DFT results

detailed balance with unit sticking on r2SCAN+rVV10//rev-vdW-DF2 run on SiH2Cl2 adsorbed on Rh(211) (remark: the same calculation in rev-vdW-DF2 missed its lab check on binding energies; the slab's lower magnetic state isn't used) finished: lg(k_des/s⁻¹) at T = 200 °C = 5.0, lg(k_des/s⁻¹) at T = 300 °C = 6.9, lg(k_des/s⁻¹) at T = 400 °C = 8.2
HSE06 on r2SCAN geometries run on InGaZnO4 in the amorphous state, Zn atom (bonded to 5 O; to 4 O without the defect; 3.03 Å from the defect) at interstitial H (charge -1; as H on metal; nearest metals Ga at 1.8 Å, In at 1.9 Å, Ga at 2.7 Å, Zn at 3.0 Å and In at 3.1 Å) (remark: such values missed their lab check; a learned potential made the glass; usually not the lowest form at this charge) finished: ⁶⁷Zn quadrupole coupling C_Q (eQV_zz/h) = -31.1 MHz
ωB97X-D3(BJ) run on the gas-phase reaction HfCp2Cl2 + SiH(NH2)3 → HfHCp2Cl + SiCl(NH2)3, second reactant: a molecular model of a hydride on nitride; surface modeled: silicon nitride finished: ΔrS(298 K, 1 bar) = 9.6 J/(mol K), zero-point energy difference (products minus reactants) = -3.2 kJ mol⁻¹
transition-state theory on rev-vdW-DF2//r2SCAN+rVV10 run on bare (110) face of tungsten, reaction HfCpCl3 → C5H4Cl3Hf* + H* (by C-H scission; HfCpCl3 = trichloro(cyclopentadienyl)hafnium), 1.13 nm² slab cell, gas phase at 10 Pa (remark: this method missed its lab check on sticking probabilities; a lower path may exist; with estimated vibrations) finished: log10 of the backward rate constant (s⁻¹) at 250 °C = 2.4, log10 γ (γ = reaction probability per collision) at 250 °C = 0.0
HSE06 (relaxed in HSE06) run on H at an interstitial site in amorphous In-Ga oxide (In:Ga = 1:2 at. ratio), per-site values, averaged (remark: a learned potential made the glass; not checked against measurements; leaves out levels buried in the valence band, so may be too shallow; some of its traps are shallow in r2SCAN, and may ionise in a larger cell) finished: filled Kohn-Sham defect level relative to the conduction band minimum (charge -1, as a hydroxyl beside two trapped electrons) = -1.36 eV
RPBE run on pseudomorphic W/Ta(100) (remark: the same calculation in r2SCAN+rVV10 missed its lab check on wetting) finished: formation energy per atom of monolayer 1 relative to the unstrained bulk metal (negative = wetting) = 0.63 eV, energy change per atom on transferring metal from its unstrained bulk to monolayer 2 = 0.12 eV, energy change per atom on transferring metal from its unstrained bulk to monolayer 3 = 0.25 eV, Δγ = (EML/sub − E_sub − N E_bulk)/A = 0.90 J/m2, per-atom atomization energy of the first adsorbed monolayer, to free atoms and the bare substrate = 7.03 eV, energy per film atom to move the first monolayer from on top of the substrate to just below its top layer = -0.69 eV
unimolecular rate theory on CCSD(T)//PBE0-D3(BJ) run on gaseous chd, 10 Pa in 100 Pa of N2, chd: 1,3-cyclohexadiene (remark: the same calculation in ωB97M-V missed its lab check on main-group rates; faster routes may be missing) finished: common logarithm of the upper bound to the total one-step unimolecular thermal decomposition rate in s⁻¹ at 100 °C = -27.9, common logarithm of the upper bound to the total one-step unimolecular thermal decomposition rate in s⁻¹ at 200 °C = -18.5, common logarithm of the upper bound to the total one-step unimolecular thermal decomposition rate in s⁻¹ at 300 °C = -12.3, common logarithm of the upper bound to the total one-step unimolecular thermal decomposition rate in s⁻¹ at 400 °C = -8.0, temperature where the upper bound to the summed rate of one-step unimolecular decomposition pathways equals 0.01 s⁻¹ = 615 °C
B3LYP-D4/C-PCM run on fourth transition state in the aqueous cleavage of the Si-O bond of Si(OSiH3)F2-OSiH3 (a cluster model of SiO2) by acid hydrolysis with H3O⁺, 3 further explicit waters, etchant at 1 mol/L, associative path; at this point: Si-O breaks finished: Si–O_LG distance (LG: leaving group) = 2.258 Å, magnitude of the imaginary vibrational frequency = 152 cm^-1
HSE06+rVV10 on r2SCAN+rVV10 geometries run on one calcium atom on an unsupported 1H-phase MoS2 monolayer with one sulfur vacancy on the upper side, at the site where it settles coming from above, 80 atoms per repeat unit of the sheet finished: ε_HOMO relative to E_vac on the atom's side = -5.32 eV, LUMO energy relative to the vacuum level on the atom's side = -3.87 eV
harmonic transition-state theory on rev-vdW-DF2 run on reaction Ru(Cp)* + H* → Ru* + CpH* on Ru(10-15) (remark: this method missed its lab check on barriers; the saddle is only one stage's, and another may be higher; the barrier may be far too high, as the path may not begin at the reactant's lowest pose; DFT didn't follow the whole path) finished: log10 of the forward rate coefficient in s⁻¹ per surface site at 200 °C, for unit coverages of the reactants = -3.9, log10 of the forward rate coefficient in s⁻¹ per surface site at 300 °C, for unit coverages of the reactants = -1.0, log10 of the forward rate coefficient in s⁻¹ per surface site at 400 °C, for unit coverages of the reactants = 1.1, log10 kb (s⁻¹ per site, unit coverages) at 300 °C = 7.0
r2SCAN+rVV10 run on slab model of the monoclinic Hf0.5Zr0.5O2 (111) surface (P21/c, free-standing, 10 cation layers), bare, with alternating planes of hafnium and zirconium (remark: not checked against measurements) finished: surface energy γ (mean of both faces) = 1.64 J/m2, excess energy over the monoclinic bulk crystal (space group P21/c) = 251.3 meV per cation, vacuum-level difference ΔE_vac between the two sides (absolute value) = 0.05 eV
transition-state theory on rev-vdW-DF2//r2SCAN+rVV10 run on amorphous Al2O3 surface with an OH density of 7.2 nm⁻², tetrakis(dimethylamido)molybdenum adsorbed on a full inhibitor layer of (dimethylamino)trimethylsilane (bound by SiMe3(NMe2) + H* → SiC3H9* + C2H7N; 2.7 per nm²), less one molecule per cell,, 1.11 nm² slab cell, gas phase at 10 Pa (remark: not checked against measurements; one patch of a glass that a learned potential made; the slab has a lower form; with estimated vibrations) finished: log10(θ) at adsorption-desorption equilibrium for the intact molecule, 250 °C, reactions ignored = -8.1
PBEsol ΔSCF on r2SCAN+rVV10 geometries run on pristine TiN (100) facet, N atom (bonded to 2 C and Si, and to Ti of the surface) of intact adsorbed trimethyl(pyrrolidino)silane, adsorbed at an areal density of 0.86/nm² (remark: its lab check passed, but had no case like this; the hole is probably overscreened in this small cell) finished: EB(N 1s) (EF = 0, calibrated to one experimental line) = 400.25 eV, N 1s CLS relative to the substrate component = 2.81 eV
r2SCAN+rVV10 run on BH3(ads) on surface-fluorinated monoclinic-phase HfO2(-111) with 18.3 F per 100 Å², coverage 0.76 × 10¹⁴ cm⁻², molecular state (remark: the surface is metastable, as it has a lower form) finished: net charge of the adsorbed species by Bader partitioning = 0.10 e, adsorbate-induced shift of the vacuum level = 0.17 eV
r2SCAN molecular dynamics run on rearranged form of amorphous Si3N4 with F and NH, recoil ejection of SiF from the surface, kick along the outward normal to the group SiF as a whole, which has 3 Si-N bonds to the surface and whose Si lies 1.49 Å below the highest atom, 1.16 nm² cell at 0 K, one trajectory after a recoil of 16.52 eV (remark: a learned potential made the glass) finished: rise in potential energy 81.41 fs into the simulation = 12.76 eV, rise in potential energy 103.91 fs into the simulation = 13.04 eV
r²SCAN run on diamond cubic Si in Fd-3m, interstitial N, charge 0, Cs symmetry, local vibrational mode: the 2nd highest of 4 finished: ν_harm = 772 cm^-1, vibrational wavenumber in the harmonic approximation using a cell with 64 sites and a single k point = 757 cm^-1, harmonic vibrational frequency with the defect's ¹⁴N replaced by ¹⁵N = 753 cm^-1